binary-encounter-Bethe (BEB) theory on Hartree-Fock orbitals with an ωB97M-V threshold gives gaseous InH(NH2)2 (name: diamidohydridoindium) (remark: not checked against measurements) an electron-impact total ionization cross section (TICS) at 70 eV of 9.64 Å², an electron-impact total ionization cross section (TICS) at 100 eV of 9.53 Å², an electron-impact total ionization cross section (TICS) at 200 eV of 7.85 Å², an electron-impact total ionization cross section (TICS) at 500 eV of 4.81 Å² and an electron-impact total ionization cross section (TICS) at 1000 eV of 2.98 Å².
transition-state theory on ωB97M-V//r2SCAN+rVV10 with a CCSD(T) cluster correction gives the reaction SnH4(g) + H* → SnH3* + H2(g) (exchange with a surface group; the molecule's Sn atom gives one of its own H atoms to the leaving group, and takes the surface's) at a surface Si atom on H-covered Si(001)-2×1 (2.36 nm² cell) (remark: not checked against measurements) a log10 of the gas-surface reaction rate in s⁻¹ per free site at a reactant gas pressure of 1 Torr and 400 °C of -9.4, a log10 of the gas-surface reaction rate in s⁻¹ per free site at a reactant gas pressure of 1 Torr and 600 °C of -6.1, a log10 of the gas-surface reaction rate in s⁻¹ per free site at a reactant gas pressure of 1 Torr and 800 °C of -3.9, a log10 of the gas-surface reaction rate in s⁻¹ per free site at a reactant gas pressure of 1 Torr and 1000 °C of -2.4, a lg(k/s⁻¹), adsorbed state → TS, at 400 °C of -1.8 and a lg(k/s⁻¹), adsorbed state → TS, at 600 °C of 1.9.